First-principles data

crystal & symmetry & functional & remark & CBM effective mass [m_0] \\
\hline
Ga2TeSe & P6_3mc & GLLB-SC & - & 0.14 \\
LiCuHgI4 & P222 & PBE+D3(BJ) & doubtful & 0.20 \\
BaPbZrSnO6 & F-43m & WC & doubtful & 0.38 \\
MgSn3O4 & I4mm & PBEsol+D3 & - & 0.27 \\